DFT results

- W atom at the Σ3 twist boundary on the (110) plane of bcc Mo, substituting on the most open Mo site, one solute atom per 0.84 nm²: DFT (r2SCAN) (remark: this method missed its lab check) segregation energy ΔE_seg from a bulk Mo substitutional site (negative if bound) 0.02 eV